Simulation summary

DFT (r2SCAN) gives Ca$_{3}$MgGa$_{8}$O$_{16}$ [Pm, no. 6] a ΔH$_{f}$ of -2.40 eV per atom.
DFT (r2SCAN) predicts that TiSi$_{2}$ [I4/mmm, no. 139] has a net spin moment of 0.00 μ_B/atom.
hybrid DFT (HSE06) predicts that BaSn$_{2}$As$_{2}$ [R$\bar{3}$m, no. 166] has a calculated VBM–CBM gap of 0.00 eV.
DFT (r2SCAN) gives Y$_{9}$Hf$_{2}$N$_{13}$ [P4/mmm, no. 123] an atomic volume of 14.3 Å³ per atom.
DFT (r2SCAN) gives Cd3(CO3)2 [R-3c] a theoretical density of 4.73 g/cc, an E$_{hull}$ (compound itself excluded from the hull) of 183 meV per atom and an E$_{coh}$ of 4.41 eV per atom.
HSE06+D3 gives T2-MgAl2C2 [P-3m1] a net spin moment of 0.00 μ_B/atom.
DFT (r2SCAN) gives the (30$\bar{3}$1) NbPd$_{3}$ surface [P6$_{3}$/mmc, no. 194] a workfunction of 4.79 eV.
DFT (r2SCAN) gives WZn$_{2}$Ga [P4/mmm, no. 123] a ΔH$_{f}$ of 0.18 eV per atom.